DFT results

When the aqueous conversion of [LaF2(H2O)6]⁺ (dodecahedral, singlet) to [LaF2(H2O)5]⁺ (capped trigonal prismatic, singlet) (liquid water as the balancing species) is calculated with LC-ωPBE-D3(BJ)/SMD//B3LYP-D4 with no outer waters (remark: not checked against measurements), the standard free energy change ΔG° at 25 °C is -3.7 kJ/mol.
When the aqueous conversion of [ZrF3(H2O)5]⁺ (distorted square antiprismatic, singlet) to [ZrF3(H2O)3]⁺ (octahedral, singlet) (balanced by liquid water) is calculated with PBE0-D3(BJ)/SMD//B3LYP-D4 with no outer waters (remark: not checked against measurements), the standard free energy change ΔG° at 25 °C is -21.9 kJ/mol.
When the aqueous conversion of [Hg(NH3)(OH)(H2O)2]⁺ (distorted seesaw, singlet) to [Hg(NH3)(OH)]⁺ (linear, singlet) (liquid water as the balancing species) is calculated with r2SCAN-D4/SMD//B3LYP-D4 with no outer waters (remark: not checked against measurements), the standard free energy change ΔG° at 25 °C is -4.2 kJ/mol.
When the aqueous conversion of [In(C2H7O7P2)(H2O)4]²⁺ (octahedral, singlet, ligand bound by 2 phosphoryl O, protonated at alcohol O and phosphoryl O ×3) to [In(C2H7O7P2)(H2O)6]²⁺ (pentagonal bipyramidal, singlet, ligand bound by 1 phosphoryl O, protonated at alcohol O and phosphoryl O ×3) (balanced by liquid water; ligand, in any protonation state: 1-hydroxyethane-1,1-diphosphonate) is calculated with PBE0-D3(BJ)/SMD//B3LYP-D4 with no outer waters (remark: not checked against measurements), the standard free energy change ΔG° at 25 °C is 35.8 kJ/mol.
When the aqueous conversion of [Ce(C4H4O6)(H2O)6]⁺ (dodecahedral, doublet, ligand bound by 2 carboxyl O, protonated at alcohol O ×2) to [Ce(C4H4O6)(H2O)5]⁺ (dodecahedral, doublet, ligand bound by 1 alcohol OH and 2 carboxyl O, protonated at alcohol O and coordinated alcohol O) (balanced by liquid water; ligand, in any protonation state: L-tartrate) is calculated with ωB97M-V/SMD//B3LYP-D4 with no outer waters (remark: not checked against measurements), the standard free energy change ΔG° at 25 °C is 1.2 kJ/mol.
We ran r2SCAN-D4/SMD//B3LYP-D4 with no outer waters on the aqueous conversion of [Cu(C2O4)2(H2O)]²⁻ (square pyramidal, doublet, ligand bound by 4 carboxyl O) to [Cu(C2O4)2(H2O)2]²⁻ (octahedral, doublet, ligand bound by 4 carboxyl O) (balanced by liquid water; ligand, in any protonation state: oxalate) (remark: not checked against measurements) and found that its standard free energy change ΔG° at 25 °C is 30.1 kJ/mol.
When the aqueous conversion of [Zr(C3H6NO2)(OH)3(H2O)] (distorted octahedral, singlet, ligand bound by 1 amine N and 1 carboxyl O) to [Zr(C3H6NO2)(OH)3(H2O)2] (pentagonal bipyramidal, singlet, ligand bound by 1 amine N and 1 carboxyl O) (balanced by liquid water; ligand, in any protonation state: L-alaninate) is calculated with ωB97M-V/SMD//B3LYP-D4 with no outer waters (remark: not checked against measurements), the standard free energy change ΔG° at 25 °C is 22.2 kJ/mol.
We ran r2SCAN-D4/SMD//B3LYP-D4 with no outer waters on the aqueous conversion of [Ga(NH3)2(OH)(H2O)3]²⁺ (octahedral, singlet) to [Ga(NH3)2(OH)(H2O)2]²⁺ (trigonal bipyramidal, singlet) (liquid water as the balancing species) (remark: not checked against measurements) and found that its standard free energy change ΔG° at 25 °C is 5.1 kJ/mol.
We ran ωB97M-V/SMD//B3LYP-D4 with no outer waters on the aqueous conversion of [GaF3(H2O)3] (octahedral, singlet) to [GaF3(H2O)2] (trigonal bipyramidal, singlet) (balanced by liquid water) (remark: not checked against measurements) and found that its standard free energy change ΔG° at 25 °C is 8.3 kJ/mol.
When the aqueous conversion of [Co(C2H2N3)(H2O)5]⁺ (octahedral, quartet, ligand bound by 1 ring N) to [Co(C2H2N3)(H2O)4]⁺ (trigonal bipyramidal, quartet, ligand bound by 1 ring N) (balanced by liquid water; ligand, in any protonation state: 1,2,3-triazole) is calculated with PBE0-D3(BJ)/SMD//B3LYP-D4 with no outer waters (remark: not checked against measurements), the standard free energy change ΔG° at 25 °C is 8.7 kJ/mol.
We ran PBE0-D3(BJ)/SMD//B3LYP-D4 with no outer waters on the aqueous conversion of [TiO(C7H3NO4)(H2O)3] (pentagonal bipyramidal, singlet, ligand bound by 2 carboxyl O and 1 ring N) to [Ti(C7H3NO4)(OH)2] (trigonal bipyramidal, singlet, ligand bound by 2 carboxyl O and 1 ring N) (balanced by liquid water; ligand, in any protonation state: dipicolinate) (remark: not checked against measurements) and found that its standard free energy change ΔG° at 25 °C is -8.9 kJ/mol.
We ran r2SCAN-D4/SMD//B3LYP-D4 with no outer waters on the aqueous conversion of [TiF3(OH)2]⁻ (trigonal bipyramidal, singlet) to [TiF3(OH)2(H2O)]⁻ (octahedral, singlet) (liquid water as the balancing species) (remark: not checked against measurements) and found that its standard free energy change ΔG° at 25 °C is 6.8 kJ/mol.
We ran ωB97M-V/SMD//B3LYP-D4 with no outer waters on the aqueous conversion of [Co(HO2)(H2O)5]⁺ (octahedral, quartet, ligand bound by 1 O, protonated at O) to [Co(HO2)(H2O)4]⁺ (trigonal bipyramidal, quartet, ligand bound by 1 O, protonated at O) (balanced by liquid water; ligand, in any protonation state: peroxide) (remark: not checked against measurements) and found that its standard free energy change ΔG° at 25 °C is 11.8 kJ/mol.
We ran PBE0-D3(BJ)/SMD//B3LYP-D4 with no outer waters on the aqueous conversion of [Pb(NH2OH)(H2O)5]²⁺ (distorted pentagonal pyramidal, singlet, ligand bound by 1 O on N, protonated at amine N) to [Pb(NH2OH)(H2O)5]²⁺ (pentagonal pyramidal, singlet, ligand bound by 1 amine N, protonated at O on N) (ligand, in any protonation state: hydroxylamine) (remark: not checked against measurements) and found that its standard free energy change ΔG° at 25 °C is 6.6 kJ/mol.
We ran PBE0-D3(BJ)/SMD//B3LYP-D4 with no outer waters on the aqueous conversion of [Mn(C6H4O2)(H2O)4] (octahedral, sextet, ligand bound by 2 phenolic O) to [Mn(C6H5O2)(OH)(H2O)2] (trigonal bipyramidal, sextet, ligand bound by 1 phenolic O and 1 phenolic OH, protonated at coordinated phenolic O) (balanced by liquid water; ligand, in any protonation state: catecholate) (remark: not checked against measurements) and found that its standard free energy change ΔG° at 25 °C is 17.5 kJ/mol.
We ran ωB97M-V/SMD//B3LYP-D4 with no outer waters on the aqueous conversion of [In(C3H5NO2S)(H2O)4]⁺ (distorted octahedral, singlet, ligand bound by 1 amine N and 1 thiol S) to [In(C3H5NO2S)(H2O)3]⁺ (octahedral, singlet, ligand bound by 1 amine N, 1 carboxyl O and 1 thiol S) (balanced by liquid water; ligand, in any protonation state: L-cysteinate) (remark: not checked against measurements) and found that its standard free energy change ΔG° at 25 °C is -13.2 kJ/mol.